Computed values

DD-r2SCANH with spin-orbit coupling gives Bi3NbO7 (P-1) a theoretical band gap of 3.70 eV.
As measured, Cu2ZnGeS4 (Pmn21) has a band gap of 2.1 eV (orthorhombic). hybrid DFT (HSE06) gives wurtzite-stannite Cu2ZnGeS4 a theoretical band gap of 1.83 eV.
Measurements on ZnTa2O6 (Pbcn) find a band gap of 4.36 eV. DD-r2SCANH with spin-orbit coupling predicts that trirutile ZnTa2O6 has a theoretical band gap of 5.11 eV.
DFT (r2SCAN) gives Fe8Os5Ir3Al31 (Pmm2) a theoretical band gap of 0.00 eV.
hybrid DFT (HSE06) gives Ni2SiO4 (Fd-3m) a theoretical band gap of 4.94 eV.
DFT (r2SCAN) predicts that Ti3Ag7C2 (P-3m1) has a theoretical band gap of 0.00 eV.
In experiments on YN (Fm-3m), the band gap is 1.5 eV. hybrid DFT (HSE06) gives rock-salt YN (Fm-3m) a theoretical band gap of 1.08 eV.
r2SCANh predicts that Ag3AsS4 (Pmn21) has a theoretical band gap of 1.56 eV.
r2SCANh gives LiNbO2F2 (Pc) a theoretical band gap of 4.63 eV.
hybrid DFT (HSE06) predicts that AgMg2InTe4 (I-42m) has a theoretical band gap of 2.06 eV.
hybrid DFT (HSE06) gives YBiMgGeO6 (P2_1) a theoretical band gap of 4.80 eV.
DFT (r2SCAN) predicts that Al6TeO12 (R-3) has a theoretical band gap of 3.78 eV.
r2SCANh predicts that Bi10Ti12O39 (P1) has a theoretical band gap of 2.54 eV.
hybrid DFT (HSE06) predicts that Tl2LuSc5Te10 (Pm) has a theoretical band gap of 1.14 eV.
hybrid DFT (HSE06) predicts that Pd2TiO6 (P2_1/m) has a theoretical band gap of 2.59 eV.
DD-r2SCANH with spin-orbit coupling gives MgZn7Te8 (F-43m) a theoretical band gap of 2.31 eV.